rhombohedral Li2 Rb1 Sb1 (R-3m) | WC | elastic constant C13 1.35 GPa | elastic constant C33 26.60 GPa | elastic constant C44 5.86 GPa | Poisson's ratio (Hill average) 0.195
ScPt2Ni (P4/mmm) | hybrid DFT (HSE06) | elastic constant C13 135.4 GPa | elastic constant C33 273.9 GPa | elastic constant C44 97.71 GPa | largest spin moment on one atom 0.893 μB | Poisson's ratio (Hill average) 0.279 | longitudinal speed of sound in a polycrystal 4.750 km/s